{"formula": "sodium scandium manganese arsenide (NaScMn4As4)", "sg": "C2/m, no. 12", "case": "biaxially strained by -1% in the (010) plane", "xc": "PBEsol", "longest As–neighbour distance in the first coordination sphere [angstrom]": 2.998, "out-of-plane strain ε⊥ for the (010) orientation [%]": 1.015}
{"formula": "Ni4As3Bi", "sg": "Pmm2, no. 25", "case": "ε_[100] = -0.5%, uniaxial", "xc": "PBE", "longest As–neighbour distance in the first coordination sphere [angstrom]": 2.770, "mean lateral strain ε_lat [%]": 0.202}
{"formula": "AgCuMn2As2", "sg": "Pm", "case": "+0.75% uniaxial strain along [100]", "xc": "PBE", "longest As–neighbour distance in the first coordination sphere [angstrom]": 2.853, "mean lateral strain ε_lat [%]": -0.206}
{"formula": "In4Al2As5Sb", "sg": "Cm, no. 8", "case": "biaxially strained by -1% in the (100) plane", "xc": "r2SCAN", "longest As–neighbour distance in the first coordination sphere [angstrom]": 2.665, "out-of-plane strain ε⊥ for the (100) orientation [%]": 0.665}